Calculated properties

a-HfO2 (6.7 OH/nm²) after dissociative adsorption of WCl5 into WCl4* and Cl*, reaction WCl4* + H2 → WHCl3* + HCl, A = 1.19 nm², P = 10 Pa | transition-state theory on optB88-vdW//r²SCAN+rVV10 (remark: not checked against measurements; one patch of a glass that a learned potential made) | Arrhenius E_a of the reaction from the adsorbed state at 250 °C 1.19 eV | log10 of the first-order rate constant for reaction of the adsorbed species, in s⁻¹, at 250 °C -0.8 | log10 k_r (reverse reaction, k_r in s⁻¹) at 250 °C 9.9 | Arrhenius activation energy of the gaseous product's desorption step, 250 °C 0.43 eV | log10 of the first-order rate constant for desorption of the gaseous product in s⁻¹ at 250 °C 10.8 | log10 of the reaction probability at 250 °C -14.4